Simulation summary

With r²SCAN, we obtain for Sb substituting for Ta in TaIrO4 (space group Pmn21) (12.5% Sb) a DOS near EF (about ±0.4 eV) of 0.237 states/eV per atom.
With PBE+D3, we obtain for a two-dimensional structure of ordered Mg0.5Zn0.5Cl2 (space group C2/m) (1L) a CBM depth below vacuum of 3.32 eV.
Calculations on titanium nickel silicide (TiNiSi) (space group F-43m) with GGA-PBE yield an electron effective mass m* of 0.89 m0.
With GGA-PBE, we obtain for a (110)-oriented Nb2CN surface (space group P4/mmm) (d_slab = 4.4 Å) (remark: doubtful: it includes the strain energy of another functional's geometry) a surface energy γ of 1.26 J/m^2.
With GGA-PBE, we obtain for a neutral vacancy on the sulfur sublattice (site 2 of 2) in a sheet of ordered ZrSSe0.5Te0.5 (supercell of 36 atoms) (remark: doubtful) an electron work function of 4.75 eV.
With rSCAN, we obtain for a (311)-oriented antifluorite sodium telluride surface (d_slab = 8.7 Å) (remark: doubtful: it includes the strain energy of another functional's geometry) a surface energy γ of 0.50 J/m^2.
With LDA, we obtain for a (110)-oriented β-tin surface (d_slab = 10.5 Å) an electron work function of 4.49 eV. When Sn (I41/amd) is measured, the work function is 4.38 eV (clean surface in vacuum).
Calculations on a neutral vacancy on the lanthanum sublattice in barium lanthanum niobium oxide (Ba2LaNbO6) (space group C2/m) (supercell of 40 atoms) with r2SCAN+D3(BJ)-ATM yield a calculated largest energy gap near the Fermi level of 2.473 eV and a calculated HOMO-LUMO gap of 0.000 eV.
With GGA-PBEsol, we obtain for silver iron nickel oxide (Ag2FeNi3O8) (space group R-3m) (remark: doubtful) a DOS near EF (about ±0.4 eV) of 0.512 states/eV per atom and a spin polarisation of the electronic states near the Fermi level of -46.46 %.
With PBE0, we obtain for TiSi3C4 (space group R3m) a calculated largest energy gap near the Fermi level of 2.644 eV and a calculated HOMO-LUMO gap of 2.644 eV.
With GGA-PBE, we obtain for the (010) surface of platinum palladium silicide (PtPdSi2) (space group P2_1/m) (d_slab = 3.6 Å) a mean nearest-neighbor separation of 2.431 Å, a vertical distance between the film's topmost and bottommost nuclei of 2.588 Å and a separation of the closest pair of atoms of 2.421 Å.
With r²SCAN, we obtain for B2 AgMg a bulk modulus B of 70 GPa. In experiments on AgMg (Pm-3m), the bulk modulus is 67.6 GPa (beta', single crystal, 150 K, from single-crystal elastic constants).
Calculations on a neutral Ga vacancy (site 1 of 2) in InGa2N3 (space group P63mc) (36-atom cell) with GGA-PBEsol (remark: doubtful: the moment doesn't fit the electron count, so bands are partly filled on this k-mesh) yield a total spin moment per cell of 2.261 μB and a maximum local spin moment of 0.482 μB.
Calculations on a two-dimensional structure of indium monoselenide with r2SCAN+D4 yield a VBM depth below vacuum of 6.23 eV.
With PBE+D3(BJ), we obtain for an arsenic atom occupying a sulfur lattice site (site 4 of 4) in MoSSe (space group Cm) (substituted fraction x = 1/8) an a of 25.06 Å, a b-axis lattice constant of 3.231 Å, a lattice parameter c of 5.592 Å, an average nearest-neighbor distance at the 3-coordinate dopant site of 2.525 Å and a relative change in volume per atom of -0.477 %.
Calculations on a two-dimensional structure of titanium tin sulfide (TiSnS4) (space group P2/m) (1L) with rVV10 (remark: doubtful: it includes the strain energy of another functional's geometry) yield an E_f of -0.80 eV/atom.
With LDA, we obtain for an arsenic atom occupying a silicon lattice site (site 1 of 5) in ordered CoNiSi3.5Ge0.5 (space group Fmm2) (substituted fraction x = 1/14) a DOS near EF (about ±0.4 eV) of 0.239 states/eV per atom.
With GGA-PBEsol, we obtain for a neutral Ti vacancy in FeB-type TiSi (space group Pnma) (32-atom cell, Si-rich) (remark: doubtful: it includes the strain energy of another functional's geometry) a defect formation enthalpy ΔHf of 1.90 eV.
With GGA-PBEsol, we obtain for a slab model of the (010) surface of PdIn2 intermetallic (film thickness ca. 7 Å, Miller indices {100} in the underlying tetragonal lattice, Sn substitution at the outermost In positions) (remark: doubtful) a DOS near EF (about ±0.2 eV) of 0.470 states/eV per atom.
With GGA-PBEsol, we obtain for the (001) surface of Ru2Pt intermetallic (space group Immm) (d_slab = 8.2 Å) a mean nearest-neighbor separation of 2.590 Å, a vertical distance between the film's topmost and bottommost nuclei of 6.478 Å and a separation of the closest pair of atoms of 2.582 Å.
With PET-OMat-S (machine-learned potential), we obtain for AuAg6 (space group R-3) a cell volume per atom of 17.9 Å³ per atom.
With PBE+D3, we obtain for the (100) surface of GaAl2Sb2As (space group Imm2) (6.4 Å film) a calculated Eg of 0.25 eV.
With GGA-PBEsol, we obtain for Pd3PtSi2Ge2 (space group Cmc2_1) an E_f of -0.58 eV/atom.
With HSE06@PBE, we obtain for a (11-20)-oriented AlIn2P2As surface (space group P3m1) (d_slab = 10.4 Å) a CBM depth below vacuum of 3.96 eV.